{"compound": "a 3-atom Zn cluster on bare Si(100), with buckled dimers (p(2×2))", "system": "unreacted with the surface", "method": "rev-vdW-DF2", "remark": "the same calculation in r2SCAN+rVV10 missed its lab check; may include a change of the surface itself", "energy of the heaped or upright form less the flat-lying form [eV]": 0.15}
{"compound": "4-atom Au nanocluster on a bare rutile TiO2(110) support", "system": "non-reacted adsorption configuration", "method": "HSE06+D3(BJ)//r2SCAN+rVV10", "remark": "the same calculation in r2SCAN+rVV10 missed its lab check; depends on the slab's thickness", "energy of the heaped or upright form less the flat-lying form [eV]": 0.56}
{"compound": "cluster of 4 In atoms on the bare GaAs(110) surface", "system": "non-reacted adsorption configuration", "method": "rev-vdW-DF2", "remark": "the same calculation in r2SCAN+rVV10 missed its lab check; the flat form isn't level", "energy of the heaped or upright form less the flat-lying form [eV]": 0.90}
{"compound": "cluster of 6 Nb atoms on the bare ZrN(100) surface", "system": "non-reacted adsorption configuration", "method": "GGA-PBEsol", "remark": "the same calculation in r2SCAN+rVV10 missed its lab check", "energy of the heaped or upright form less the flat-lying form [eV]": 1.13}
{"compound": "a 3-atom Bi cluster on β-Si3N4(10-10) with 4.5 NH2 and 4.5 NH per nm²", "system": "unreacted with the surface", "method": "r2SCAN+rVV10", "remark": "this method missed its lab check", "energy of the heaped or upright form less the flat-lying form [eV]": -0.12}
{"compound": "Mg_5 on α-cristobalite SiO2(101) with 4.9 F/nm²", "system": "non-reacted adsorption configuration", "method": "GGA-PBEsol", "remark": "the same calculation in r2SCAN+rVV10 missed its lab check; the flat form may be barely stable, or a saddle; the flat form isn't level", "energy of the heaped or upright form less the flat-lying form [eV]": -0.76}
{"compound": "Pt ad-cluster of 5 atoms on Rh(111)", "system": "non-reacted adsorption configuration", "method": "r2SCAN+rVV10", "remark": "this method missed its lab check; a larger cell may hold a lower, longer shape; the program warned about an electronic state; the slab's magnetism may be an artefact", "energy of the heaped or upright form less the flat-lying form [eV]": 1.00}
{"compound": "a 4-atom In cluster on bare wurtzite ZnO(10-10)", "system": "unreacted with the surface", "method": "rev-vdW-DF2", "remark": "the same calculation in r2SCAN+rVV10 missed its lab check", "energy of the heaped or upright form less the flat-lying form [eV]": 0.86}
{"compound": "cluster of 4 Nb atoms on the bare MgO(100) surface", "system": "non-reacted adsorption configuration", "method": "HSE06+D3(BJ)//r2SCAN+rVV10", "remark": "the same calculation in r2SCAN+rVV10 missed its lab check", "energy of the heaped or upright form less the flat-lying form [eV]": 1.71}
{"compound": "Mo_5 supported on adsorbate-free hexagonal-phase La2O3(0001)", "system": "non-reacted adsorption configuration", "method": "r2SCAN+rVV10", "remark": "this method missed its lab check", "energy of the heaped or upright form less the flat-lying form [eV]": -0.28}
{"compound": "Mn ad-cluster of 2 atoms on Ag(111)", "system": "non-reacted adsorption configuration", "method": "RPBE", "remark": "the same calculation in r2SCAN+rVV10 missed its lab check; its magnetic state differs between methods", "energy of the heaped or upright form less the flat-lying form [eV]": 0.91}
{"compound": "a 4-atom Re cluster on monolayer MoTe2", "system": "unreacted with the surface", "method": "r2SCAN+rVV10", "remark": "this method missed its lab check; rests on an intact structure that is metastable against reacting with the surface; the flat form isn't level", "energy of the heaped or upright form less the flat-lying form [eV]": -0.89}
{"compound": "supported Ni_4 cluster on θ-TaN(0001) terminated by a complete NH layer at the next N positions", "system": "non-reacted adsorption configuration", "method": "GGA-PBEsol", "remark": "the same calculation in r2SCAN+rVV10 missed its lab check; rests on an intact structure that is metastable against reacting with the surface; the flat form may be barely stable, or a saddle; an idealized termination", "energy of the heaped or upright form less the flat-lying form [eV]": 0.00}
{"compound": "Fe ad-cluster of 4 atoms on Pt(111)", "system": "non-reacted adsorption configuration", "method": "RPBE", "remark": "the same calculation in r2SCAN+rVV10 missed its lab check", "energy of the heaped or upright form less the flat-lying form [eV]": 0.63}
{"compound": "In_6 on clean β-Mo2N(001)", "system": "non-reacted adsorption configuration", "method": "GGA-PBEsol", "remark": "the same calculation in r2SCAN+rVV10 missed its lab check; a larger cell may hold a lower, longer shape", "energy of the heaped or upright form less the flat-lying form [eV]": 0.45}